First-principles data

According to RPBE//rev-vdW-DF2, the surface reaction SiH2Cl2(ads) → SiHCl2(ads) + H(ads) on Co/Si-terminated CoSi(100) initially covered with 8.5 Cl adatoms per nm² (1.17 nm² cell) (remark: the surface itself rearranges; getting through the layer probably has a higher barrier) has a reverse activation barrier from the separately adsorbed products of 0.02 eV.

At the rev-vdW-DF2 level, the reaction CuI* → Cu* + I* on Al-terminated θ-CuAl2(001) precovered with 6.2 C2H5 per nm² (1.46 nm² cell) (remark: this method missed its lab check on clean surfaces' barriers; the surface itself rearranges; the layer rearranges into a lower form than its reference; an adsorbed atom has sunk below the surface; the layer has a lower arrangement that the search missed; the barrier may be too high, as the path starts above the reactants' lowest state; the saddle has no imaginary mode on a rigid slab) shows a reverse activation barrier from the separately adsorbed products of 0.78 eV.